substitutional N at the O site in low-density amorphous InGaZnO$_4$ (ρ = 5.24 g/cm³) (at the oxygen site bound to gallium at 1.86 and 1.90 Å and to zinc at 2.03 and 2.27 Å prior to defect formation) was studied in r2SCAN (remark: a learned potential made the glass; not checked against measurements, and a related check on crystals missed; one site in one model), where its energy of the oxygen vacancy filling reaction with half a molecule of N$_2$ (defect charge 0 unfilled and -1 filled, Fermi level at the conduction band minimum, negative if favoured) equals -0.69 eV and its energy of the oxygen vacancy filling reaction with half a molecule of N$_2$ (defect charge +2 unfilled and -1 filled, Fermi level at the conduction band minimum, negative if favoured) equals -0.01 eV.